[r2SCAN] amorphous SiO2/HfO2 with an oxide layer of 75% Ga and 25% Y (remark: a learned potential made the glass): increase in stack thickness = 2.21 Å, (E − E_crystalline oxide) per cation = 0.161 eV
[r2SCAN] (Al,B)Ox-inserted amorphous SiO₂/HfO₂ (inserted cations: 50% Al, 50% B) (remark: a learned potential made the glass): increase in stack thickness = 2.06 Å, (E − E_crystalline oxide) per cation = 0.246 eV
[r2SCAN] (Ca,Po)Ox-inserted amorphous SiO₂/HfO₂ (inserted cations: 50% Ca, 50% Po) (remark: a learned potential made the glass): increase in stack thickness = 2.60 Å, (E − E_crystalline oxide) per cation = -0.422 eV
[r2SCAN] amorphous SiO2/HfO2 with an oxide layer of 50% Al and 50% W (remark: a learned potential made the glass): increase in stack thickness = 3.17 Å, (E − E_crystalline oxide) per cation = 0.238 eV